{"formula": "MoIrO5", "sg": "Amm2, No. 38", "case": "(110) surface plane, film thickness 6.8 Å", "xc": "PBE", "density of electronic states g(E) within roughly 0.2 eV on either side of the Fermi level [states/eV per atom]": 0.338}
{"formula": "Al3GaP2As2", "sg": "P1, No. 1", "case": "germanium substitutional on aluminum (next to 1 As and 3 P), 1 out of 12", "xc": "PBEsol", "lattice parameter a [Å]": 3.947, "cell length b [Å]": 6.812, "c lattice constant [Å]": 6.816, "mean distance between the dopant and its 4 nearest neighbours [Å]": 2.426, "relative change in volume per atom [%]": 0.102}
{"formula": "rutile germania", "case": "arsenic substitutional on oxygen, 1 out of 16", "xc": "PBE", "total magnetic moment per cell [μ_B]": 1, "largest atomic spin magnetic moment [μ_B]": 0.293}
{"formula": "AlInCu2Se4", "sg": "I-4, No. 82", "case": "neutral aluminum self-interstitial, cell size N_atoms = 32", "xc": "PBEsol", "maximum host-atom displacement Δr_max [Å]": 1.485}
{"formula": "Ba2K5Sb3", "case": "(100) film, thickness t ≈ 9 Å (ordered-cell indices), Rb substitution at the outermost K sites", "xc": "PBEsol", "avg. NN distance rNN [Å]": 3.503, "vertical distance between the top and bottom atoms [Å]": 6.674, "distance from a substituted site to the nearest host atom in the film [Å]": 3.637}
{"formula": "GaIn3N3As", "sg": "P3m1, No. 156", "case": "(11-20) surface plane, film thickness 7.1 Å", "xc": "PBEsol", "ionization potential [eV]": 4.62}
{"formula": "RuP", "sg": "Pnma", "case": "(100) surface, 5.5 Å film", "xc": "PET-MAD-S 1.6 (machine-learned potential)", "specific surface energy [J/m²]": 2.25}
{"formula": "Si5C3Ge2", "sg": "Cm, No. 8", "xc": "MACE-MPA-0 (machine-learned potential)", "G_Hill [GPa]": 58.50, "Hill-averaged Young's modulus [GPa]": 152.7, "VRH Poisson's ratio": 0.305, "theoretical Vickers hardness (Hv, empirical model) [GPa]": 8.833, "polycrystalline longitudinal sound velocity [km s⁻¹]": 7.364, "aggregate shear-wave velocity VS [km s⁻¹]": 3.901}
{"formula": "YC2", "sg": "Immm", "case": "Ti substituting for Y, under +1% of biaxial strain in the (100) plane, 1 in 8", "xc": "PET-OMat-S (machine-learned potential)", "substitution energy E_sub [eV]": 2.03}
{"formula": "LiAuSn2", "sg": "P-3m1", "case": "(10-10) surface, 15.0 Å film", "xc": "rev-vdW-DF2", "density of electronic states g(E) within roughly 0.2 eV on either side of the Fermi level [states/eV per atom]": 0.436}
{"formula": "BiSbTe3", "case": "sheet", "xc": "RPBE", "E_vac − E_CBM [eV]": 4.15}
{"formula": "NbTaN", "sg": "P31m, No. 157", "xc": "PBE", "remark": "doubtful: it includes the strain energy of another functional's geometry", "ΔHf [eV atom⁻¹]": -0.94}
{"formula": "Al2IrFe", "sg": "Fm-3m, No. 225", "case": "(110) surface plane, film thickness 4.1 Å", "xc": "PBEsol", "specific surface energy [J/m²]": 2.29}
{"formula": "SnPbSTe", "sg": "R3m, No. 160", "case": "(11-20) surface plane, film thickness 8.6 Å", "xc": "r2SCAN+rVV10", "ionization potential [eV]": 4.66}
{"formula": "ScZrCu2", "sg": "P4/mmm", "case": "(110) surface, 9.0 Å film", "xc": "r2SCAN", "density of electronic states g(E) within roughly 0.2 eV on either side of the Fermi level [states/eV per atom]": 1.051}
{"formula": "Li3NaS2", "sg": "Fd-3m, No. 227", "case": "neutral interstitial oxygen, 24-atom supercell, referenced to the pure elements", "xc": "SevenNet-0 (machine-learned potential)", "formation energy [eV]": 0.07}
{"formula": "Al12As9Sb2P", "sg": "Pm, No. 6", "xc": "LDA", "conduction-band effective mass [m0]": 0.18}
{"formula": "Zn3SSe2", "sg": "P3m1, No. 156", "case": "(11-20) surface plane, film thickness 6.0 Å", "xc": "HSE06@PBE", "ionization potential [eV]": 6.55}
{"formula": "β-TaNO", "case": "(001) surface plane, film thickness 7.6 Å", "xc": "LDA", "avg. NN distance rNN [Å]": 1.948, "distance between the top and bottom atomic planes of the slab [Å]": 7.242, "shortest interatomic contact [Å]": 1.903}
{"formula": "BiSb3Se2Te4", "sg": "Cm, No. 8", "case": "neutral antisite antimony on the tellurium sublattice (site 2 of 4), 30-atom supercell, referenced to the pure elements", "xc": "PBE+D3", "remark": "doubtful: it includes the strain energy of another functional's geometry", "formation energy [eV]": 0.78}
{"formula": "InBP2", "sg": "P3m1, No. 156", "case": "(11-20) surface plane, film thickness 5.5 Å", "xc": "PBE", "specific surface energy [J/m²]": 0.20}
{"formula": "SnTiSrBaO6", "sg": "Pmmm, No. 47", "xc": "rigid-ion Morse (force field)", "compression modulus [GPa]": 160}
{"formula": "calcium chloride", "case": "(111) film, approximately 8 Å thick", "xc": "PBE+D3", "E_vac − E_CBM [eV]": 2.05}
{"formula": "MoTiSi4", "sg": "F222, No. 22", "case": "(110) surface plane, film thickness 8.2 Å", "xc": "PBE", "E_vac − EF [eV]": 4.24}
{"formula": "CaF2-type nickel disilicide", "case": "neutral silicon self-interstitial, cell size N_atoms = 24", "xc": "WC", "density of electronic states g(E) within roughly 0.4 eV on either side of the Fermi level [states/eV per atom]": 0.329}
{"formula": "Sn2KAsBr2", "sg": "P-6m2, No. 187", "case": "(11-20) surface plane, film thickness 8.3 Å", "xc": "PBE", "ionization potential [eV]": 4.13}
{"formula": "BiNa3O4", "sg": "P2/c, No. 13", "case": "tin substitutional on bismuth, 1 out of 4", "xc": "PET-OMat-S (machine-learned potential)", "substitution energy E_sub [eV]": -0.87}
{"formula": "Zr6CN5", "sg": "P-3m1, No. 164", "case": "neutral nitrogen monovacancy (site 2 of 3), 36-atom supercell, referenced to the pure elements", "xc": "r2SCAN", "formation energy [eV]": 3.68}
{"formula": "titanium dihydride", "case": "(101) film, thickness ≈ 8 Å, Cl substituted for the outermost H", "xc": "SCAN", "calculated VBM–CBM gap [eV]": 0.00}
{"formula": "Hf2ZrTiO8", "sg": "I-4", "xc": "r2SCAN", "lattice parameter a [Å]": 5.023, "c lattice constant [Å]": 10.42}
{"formula": "PbZn", "sg": "Pm-3m, No. 221", "case": "neutral antisite zinc on the lead sublattice, cell size N_atoms = 32", "xc": "PBE", "mean outward displacement of first-shell atoms from the defect site [Å]": -0.422, "maximum host-atom displacement Δr_max [Å]": 0.936}
{"formula": "CuCoSi2", "sg": "Pmc21, No. 26", "xc": "AM05", "density of electronic states g(E) within roughly 0.2 eV on either side of the Fermi level [states/eV per atom]": 0.298}